Calculated properties

transition-state theory on rev-vdW-DF2//r²SCAN+rVV10 predicts that the etch step (*Si)SiHF2 → *SiH + SiF2(g) (SiF2 leaving) on Si(111), with one H on each top Si atom (1.15 nm² cell) (remark: r2SCAN+rVV10 missed its lab check on barriers) has a log10 of the rate constant of crossing the barrier in s⁻¹ (25 °C) of -22.2, a log10 of the rate constant of crossing the barrier in s⁻¹ (250 °C) of -7.1 and a log10 of the rate constant of crossing the barrier in s⁻¹ (600 °C) of 0.9.
transition-state theory on r²SCAN+rVV10 predicts that the etch step (*NH)(*O)2SiF + HF(g) + NH3(g) → (*NH)(*O)SiF2 + *OH + NH3(g) (HF breaking the Si-O back bond, with NH3 as the proton's relay; NH in place of one of the site's O neighbours) on (101)-oriented α-cristobalite SiO2 with 4.9 single surface silanol groups per square nanometer (simulation cell of 1.63 nm²) (remark: this method missed its lab check on barriers; a barrierless path may exist; a lower adsorbed state, with the proton already passed, may exist; the products lie above the transition state; the saddle may be that of another motion) has a log10 of the rate constant of crossing the barrier in s⁻¹ (from the adsorbed state, 25 °C) of -6.9, a log10 of the rate constant of crossing the barrier in s⁻¹ (from the adsorbed state, 250 °C) of 1.4 and a log10 of the rate constant of crossing the barrier in s⁻¹ (from the adsorbed state, 600 °C) of 5.8.
transition-state theory on ωB97M-V//r²SCAN+rVV10 gives the reaction SiH2Cl* + H* → SiH2* + HCl(g) (elimination from an adsorbed fragment; the group's Cl leaves with the other site's H, and its Si atom bonds to that site) at neighbouring atoms of two dimers in one row (Ge-SiH2Cl and Ge-H) on 2×1-reconstructed Si(001), otherwise H-terminated (A = 2.36 nm² per surface cell) (remark: not checked against measurements) a log10 of the rate constant of crossing the barrier in s⁻¹ (from the start of the path, 400 °C) of -9.3, a log10 of the rate constant of crossing the barrier in s⁻¹ (from the start of the path, 600 °C) of -4.1, a log10 of the rate constant of crossing the barrier in s⁻¹ (from the start of the path, 800 °C) of -0.9 and a log10 of the rate constant of crossing the barrier in s⁻¹ (from the start of the path, 1000 °C) of 1.4.